Computed values

NaNb10O18 in P21/c
functional: r2SCAN
mean Bader charge (Na): 0.92 e
mean Bader charge (Nb): 2.16 e
mean Bader charge (O): -1.25 e

La3SiTe2 in Immm
functional: r2SCAN+rVV10
nearest neighbours (La–Si): 3.05 Å
nearest neighbours (La–Te): 3.21 Å